| compound | space group | system | method | remark | result |
|---|---|---|---|---|---|
| Al5B2P7 | Imm2, No. 44 | +3% biaxial strain parallel to (001) | GFN1-xTB (tight binding) | - | volume 19 Å3/atom |
| SnSi5Ge6 | Pm | +1.6% uniaxial strain along [100], other dimensions held | r2SCAN | - | average nearest-neighbor distance 2.420 Å; shortest Si–X distance (X in the first shell) 2.380 Å; longest Si–neighbour distance in the first coordination sphere 2.480 Å |
| wurtzite Si0.5Ge0.5 | - | - | r2SCAN | - | volume 21 Å3/atom |
| PbSiF6 | R-3, No. 148 | -0.5% biaxial strain parallel to (10-10) | LDA | - | electron band mass 0.86 mₑ |
| ordered Ge0.5Si0.5O2 | P21, No. 4 | +1.5% biaxial strain parallel to (001) | PBE | doubtful | directionally averaged hole effective mass (harmonic mean) 2.485 mₑ |
| SbBN2 | P-3m1, No. 164 | - | rev-vdW-DF2 | - | computed minimum direct band gap 2.202 eV |
| SnCd3Se2Te2 | P4mm, No. 99 | under uniaxial strain of +0.8% in the [110] direction | rev-vdW-DF2 | - | volume 27 Å3/atom |
| Sr2IrNiO6 | I4/m, No. 87 | 16 GPa | PBE | doubtful | net magnetic moment μ 0.5 μB/atom |
| ZrCuHg2 | F-43m, No. 216 | ε_biax = +3% in the (001) plane, all other strains zero | r2SCAN | - | DOS near E_F (about ±0.2 eV) 0.421 states/eV per atom; mean carrier speed at the Fermi energy 5.666 10⁵ m/s; ΔE vs. the undeformed cell 21.82 meV/atom; half-trace of the in-plane stress tensor (compression negative) 5.965 GPa |
| HfZr2VO8 | C222, No. 21 | - | MACE-MPA-0 (machine-learned potential) | - | volume 14 Å3/atom |
| LaBiIn2O6 | P-3m1, No. 164 | - | PBE+D3 | - | directionally averaged hole effective mass (harmonic mean) 2.012 mₑ |
| ScPb2TaO6 | Pmm2 | +1% biaxial strain in the (001) plane | PBEsol | - | ΔE vs. the undeformed cell 2.235 meV/atom; half-trace of the in-plane stress tensor (compression negative) 2.849 GPa |